Computed values

amorphous InGaZnO4 of low density (5.24 g/cm³), Zn atom (neighbours O at 1.96, 1.96 and 2.08 Å; nearest metal Zn at 2.89 Å; 1.95 Å from the defect) at an O vacancy holding one H (charge 0; as H on metal; the missing O was bonded to 1 Ga and 2 Zn; nearest metals Ga at 1.8 Å, Zn at 1.9 Å, Zn at 2.1 Å, Zn at 2.8 Å and Zn at 3.8 Å); HSE06 on r²SCAN geometries (remark: a learned potential made the glass; it may ionize in a larger cell; this form is never the stable one in HSE06); net s spin on the atom (in its PAW sphere): 0.057 electrons; net p spin on the atom (in its PAW sphere): 0.043 electrons; net d spin on the atom (in its PAW sphere): 0.005 electrons